compound  symmetry  theory  remark  highest zone-center phonon frequency [cm-1]
MgLa2Li3Al4  P-4m2  PET-OMAD-S (machine-learned potential)  without LO-TO splitting  447